Simulation summary

DFT (r2SCAN) predicts that neutral Sc_Pt in Sc3Pt2Au in P4/mmm (24-atom cell, from the pure elements) has a formation enthalpy of 2.75 eV.